DFT results

Task: estimate the PBE0 result for a neutral missing Se atom (site 4 of 4) in Hf1 Pt4 S2 Se8 (space group P-3m1, #164) (45 atoms/cell).
Answer: calculated width of the largest electronic gap close to E_F 0.672 eV and calculated energy separation between the highest filled and lowest empty states 0.672 eV

Task: estimate the r²SCAN+SOC result for the (110) surface of TaPd5Zn4 (space group P4/mmm) (8.0 Å film).
Answer: density of states within about 0.2 eV of the Fermi energy 0.501 states/eV per atom

Task: estimate the HSE06 result for the (100) surface of SrMg2PtIn (space group I4mm) (8.7 Å film).
Answer: E_vac − E_F 3.32 eV

Task: estimate the GGA-PBEsol result for Al8 Si1(101) surface (space group I4/mmm, #139) (slab thickness = 14.4 Å).
Answer: E_vac − E_F 4.19 eV